{"formula": "unmodified cobalt (0001)", "case": "ordered monolayer of the alkyne C20H38 (R-C≡CH → RCC* + ½ H2, R = octadecyl), grafting density 3.81 molecules/nm², 1 per simulation cell", "xc": "optB88-vdW on rev-vdW-DF2 geometries", "remark": "not checked against measurements", "reaction energy per molecule (from the uncoated surface and the gas, negative if favourable) [eV]": -3.90}
{"formula": "bare Ag(111)", "case": "ordered monolayer of the phosphonic acid C11H23O3P (R-PO(OH)2 → RPO3H* + ½ H2, R = undec-10-enyl), 3.47 molecules per nm², 1 per cell", "xc": "BEEF-vdW on rev-vdW-DF2 geometries", "remark": "not checked against measurements", "reaction energy per molecule (from the uncoated surface and the gas, negative if favourable) [eV]": -1.40, "work function of the uncoated surface [eV]": 4.68}
{"formula": "bare AlN(10-10) surface", "case": "ordered monolayer of the thiol C4H10S (R-SH → RS* + H*, R = butyl, H* on a surface anion), grafting density 3.24 molecules/nm², 1 per simulation cell", "xc": "rev-vdW-DF2", "remark": "not checked against measurements", "reaction energy per molecule (from the uncoated surface and the gas, negative if favourable) [eV]": -3.32, "reaction energy per area (from the uncoated surface and the gas, negative if favourable) [eV/nm²]": -10.8}
{"formula": "bare RuAl(110) surface", "case": "ordered monolayer of the carboxylic acid C9H18O2 (R-COOH → RCOO* + ½ H2, R = octyl), grafting density 5.32 molecules/nm², 2 per simulation cell", "xc": "optB88-vdW on rev-vdW-DF2 geometries", "remark": "not checked against measurements; r2SCAN+rVV10's magnetism here may be an artefact", "reaction energy per molecule (from the uncoated surface and the gas, negative if favourable) [eV]": -2.35}
{"formula": "unmodified iridium (111)", "case": "ordered monolayer of the thiol C12H23F3S (R-SH → RS* + ½ H2, R = 12,12,12-trifluorododecyl), grafting density 3.14 molecules/nm², 1 per simulation cell", "xc": "optB88-vdW on rev-vdW-DF2 geometries", "remark": "not checked against measurements; a thicker slab probably binds a little more strongly", "reaction energy per molecule (from the uncoated surface and the gas, negative if favourable) [eV]": -3.14}
{"formula": "bare rutile TiO2(110)", "case": "ordered monolayer of the carboxylic acid C8H8O2 (R-COOH → RCOO* + H*, R = benzyl, H* on a surface anion), 3.49 molecules per nm², 2 per cell", "xc": "optB88-vdW on rev-vdW-DF2 geometries", "remark": "not checked against measurements; sensitive to the slab's thickness", "reaction energy per molecule (from the uncoated surface and the gas, negative if favourable) [eV]": -2.30}